Calculated properties

According to PET-OMat-S (machine-learned potential), Ga4As3N (Pm-3m) has a volume of 17 Å³/atom.